Simulation summary

1. Mo(110), with half a layer of O in threefold hollows (2×1), reaction Ru(EtCp)2 → C14H17Ru* + H* (by C-H scission, on the surface's metal atoms; Ru(EtCp)2 = bis(ethylcyclopentadienyl)ruthenium) at a full inhibitor layer of (dimethylamino)trimethylsilane (bound by SiMe3(NMe2) → SiC3H9* + C2H6N*; 1.1 per nm²), 1.82 nm² cell: rev-vdW-DF2//r2SCAN+rVV10 (remark: not checked against measurements; an unconfirmed saddle; the inhibitors move aside, over an unknown barrier) transition-state level, with the zero of energy at the separated reactants 0.60 eV, transition-state energy relative to the adsorbed state 1.39 eV, ΔETS = ETS(with inhibitor) − ETS(without inhibitor), best site on each surface 0.83 eV
2. clean W(110), reaction C4H9S* + NH3 → BuSH + NH2* at a full inhibitor layer of butanethiol (bound by BuSH → C4H9S* + ½ H2; 6.1 per nm²), A = 1.48 nm² per cell: optB88-vdW//r2SCAN+rVV10 (remark: r2SCAN+rVV10 missed its lab check on layers' densities and losses) transition-state level, with the zero of energy at the separated reactants 1.23 eV, energy change of reaction from isolated reactants to adsorbed products 0.52 eV, reaction energy to the fully separated products, referenced to the separated reactants 1.71 eV, product desorption energy 1.19 eV
3. clean Cu(111), reaction Ru(chd)(CO)3 → Ru(chd)(CO)2* + CO* (Ru(chd)(CO)3 = tricarbonyl(1,3-cyclohexadiene)ruthenium) at a full inhibitor layer of acetic acid (bound by AcOH → C2H3O2* + ½ H2; 6.7 per nm²), less one molecule per cell,, A = 1.48 nm² per cell: rev-vdW-DF2//r2SCAN+rVV10 (remark: not checked against measurements; an unconfirmed saddle) transition-state level, with the zero of energy at the separated reactants 1.27 eV, transition-state energy relative to the adsorbed state 1.81 eV, ΔETS = ETS(with inhibitor) − ETS(without inhibitor), best site on each surface 1.70 eV
4. a-HfO2 slab with 6.7 surface OH per nm², reaction HfCl4 → HfCl3* + Cl* at a full inhibitor layer of benzoic acid (bound by PhCOOH + OH* → C7H5O2* + H2O; 5.0 per nm²), less one molecule per cell,, A = 1.19 nm² per cell: HSE06-D3(BJ)//r2SCAN+rVV10 (remark: not checked against measurements; one patch of a glass that a learned potential made; the top may be a constrained point on the way into the layer) transition-state level, with the zero of energy at the separated reactants 0.15 eV, ΔETS = ETS(with inhibitor) − ETS(without inhibitor), best site on each surface 2.51 eV
5. TiN (100), bare, reaction MoCl5 → MoCl4* + Cl* at a full inhibitor layer of octylphosphonic acid (bound by OctPO3H2 → PC8H18O3* + ½ H2; 5.0 per nm²), A = 1.78 nm² per cell: optB88-vdW//r2SCAN+rVV10 (remark: not checked against measurements; an unconfirmed saddle) transition-state level, with the zero of energy at the separated reactants 0.04 eV, ΔETS = ETS(with inhibitor) − ETS(without inhibitor), best site on each surface 5.11 eV
6. clean Ru(0001), reaction Ru(tmm)(CO)3 → Ru(tmm)(CO)2* + CO* (Ru(tmm)(CO)3 = tricarbonyl(trimethylenemethane)ruthenium) at a full inhibitor layer of 1-hexene (bound by BuCHCH2 → C6H11* + ½ H2; 4.4 per nm²), A = 1.57 nm² per cell: r2SCAN+rVV10 (remark: not checked against measurements; an unconfirmed saddle; the inhibitors move aside, over an unknown barrier; the top may be a constrained point on the way into the layer) transition-state level, with the zero of energy at the separated reactants -0.01 eV, transition-state energy relative to the adsorbed state 0.55 eV, ΔETS = ETS(with inhibitor) − ETS(without inhibitor), best site on each surface 3.93 eV
7. a-SiO2 slab with 4.1 surface OH per nm², reaction O-H* + Ru(EtCp)2 → O-Ru(EtCp)* + EtCpH (Ru(EtCp)2 = bis(ethylcyclopentadienyl)ruthenium) at a full inhibitor layer of phenol (bound by phenol + OH* → C6H5O* + H2O; 4.1 per nm²), less one molecule per cell,, A = 1.45 nm² per cell: r2SCAN+rVV10 (remark: not checked against measurements; from a constrained structure, not a true saddle; one patch of a glass that a learned potential made; the slab has a lower form) transition-state level, with the zero of energy at the separated reactants 5.19 eV, transition-state energy relative to the adsorbed state 6.10 eV
8. NH2- and H-passivated Si(100)-(2×1) with one of each on every dimer and the NH2 groups lined up on a single side of the row, reaction Si-H* + Ru(tmm)(CO)3 → Si-Ru(CO)3(tmm·H)* (Ru(tmm)(CO)3 = tricarbonyl(trimethylenemethane)ruthenium) at a full inhibitor layer of butanethiol (bound by BuSH + NH2* → C4H9S* + NH3; 3.4 per nm²), A = 1.18 nm² per cell: optB88-vdW//r2SCAN+rVV10 (remark: not checked against measurements; an unconfirmed saddle) transition-state level, with the zero of energy at the separated reactants 1.04 eV, transition-state energy relative to the adsorbed state 1.65 eV, ΔETS = ETS(with inhibitor) − ETS(without inhibitor), best site on each surface -0.09 eV
9. clean Co(0001), reaction Ru(tmm)(CO)3 → C7H5O3Ru* + H* (by C-H scission; Ru(tmm)(CO)3 = tricarbonyl(trimethylenemethane)ruthenium) at a full inhibitor layer of butylphosphonic acid (bound by BuPO3H2 → PC4H10O3* + ½ H2; 5.4 per nm²), A = 1.47 nm² per cell: r2SCAN+rVV10 (remark: not checked against measurements; from a constrained structure, not a true saddle; the inhibitors move aside, over an unknown barrier) transition-state level, with the zero of energy at the separated reactants 7.17 eV, transition-state energy relative to the adsorbed state 7.51 eV, ΔETS = ETS(with inhibitor) − ETS(without inhibitor), best site on each surface 9.56 eV
10. w-CoO(0001) with a bridging OH density of 5.7 × 10¹⁴ cm⁻² (Co native oxide model), reaction [C4H9O3P]* + MoCl5 → Cl* + [C4H9O3P]MoCl4* at a full inhibitor layer of butylphosphonic acid (bound by BuPO3H2 → PC4H10O3* + H*; 2.8 per nm²), less one molecule per cell,, A = 1.40 nm² per cell: HSE06-D3(BJ)//r2SCAN+rVV10 (remark: not checked against measurements; a lower path may exist; from a constrained structure, not a true saddle; its electronic state is in doubt; the reference layer relaxed to a lower form; the top may be a constrained point on the way into the layer) transition-state level, with the zero of energy at the separated reactants -0.20 eV
11. Ru(0001) surface covered by disordered RuO2 with 3.8 OH/nm² (Ru native-oxide model), reaction O-H* + Ru(tmm)(CO)3 → O-Ru(CO)3(tmm·H)* (Ru(tmm)(CO)3 = tricarbonyl(trimethylenemethane)ruthenium) at a full inhibitor layer of acetylacetone (enol) (bound by Hacac + OH* → C5H7O2* + H2O; 2.5 per nm²), A = 1.57 nm² per cell: rev-vdW-DF2//r2SCAN+rVV10 (remark: not checked against measurements; its electronic state is in doubt; one patch of a glass that a learned potential made) transition-state level, with the zero of energy at the separated reactants 1.35 eV, transition-state energy relative to the adsorbed state 2.18 eV, ΔETS = ETS(with inhibitor) − ETS(without inhibitor), best site on each surface 1.25 eV, energy change of reaction from isolated reactants to adsorbed products 0.54 eV
12. hydroxylated monoclinic ZrO2(-111), with 4.5 bridging OH per nm², carrying the product of Mo(PhEt)2 → Mo(PhEt)* + PhEt, reaction Mo(PhEt)* + H2 → MoH(PhEt·H)*, A = 1.33 nm² per cell: optB88-vdW//r2SCAN+rVV10 (remark: not checked against measurements; a lower path may exist; the precursor's own reaction is doubtful) transition-state level, with the zero of energy at the separated reactants 0.20 eV
13. amorphous Si3N4 surface with 4.3 NH2 nm⁻² and 4.3 NH nm⁻², reaction N-H* + Ru(EtCp)2 → N-Ru(EtCp)* + EtCpH (Ru(EtCp)2 = bis(ethylcyclopentadienyl)ruthenium) at a full inhibitor layer of pinacolborane (bound by HBpin + H* → BC6H12O2* + H2; 1.7 per nm²), A = 1.16 nm² per cell: ωB97M-V//r2SCAN+rVV10 (remark: not checked against measurements; its edge-sharing tetrahedra may be unusually reactive; one patch of a glass that a learned potential made; the slab has a lower form) transition-state level, with the zero of energy at the separated reactants 2.13 eV, transition-state energy relative to the adsorbed state 3.03 eV, ΔETS = ETS(with inhibitor) − ETS(without inhibitor), best site on each surface 0.14 eV, energy change of reaction from isolated reactants to adsorbed products 1.49 eV, reaction energy to the fully separated products, referenced to the separated reactants 2.64 eV
14. a-Al2O3 slab with 7.2 surface OH per nm², reaction O-H* + WF6 → O-WF5* + HF at a full inhibitor layer of (dimethylamino)trimethylsilane (bound by SiMe3(NMe2) + H* → SiC3H9* + C2H7N; 2.7 per nm²), A = 1.11 nm² per cell: rev-vdW-DF2//r2SCAN+rVV10 (remark: not checked against measurements; one patch of a glass that a learned potential made; the slab has a lower form) transition-state level, with the zero of energy at the separated reactants 1.27 eV, ΔETS = ETS(with inhibitor) − ETS(without inhibitor), best site on each surface 1.74 eV, energy change of reaction from isolated reactants to adsorbed products 0.71 eV, reaction energy to the fully separated products, referenced to the separated reactants 0.29 eV
15. (0001)-oriented hexagonal La2O3 with a hydroxyl-terminated surface carrying 10.0 OH sites per nm², reaction O-H* + MoF6 → O-MoF5* + HF (with that O pulled off the surface in the product's settled form), A = 1.20 nm² per cell: HSE06-D3(BJ)//r2SCAN+rVV10 (remark: r2SCAN+rVV10 missed its lab check on barriers; a higher saddle may lie on the way; an unconfirmed saddle; the slab has a lower form; the surface has many forms, and lower ones may exist) transition-state level, with the zero of energy at the separated reactants -1.73 eV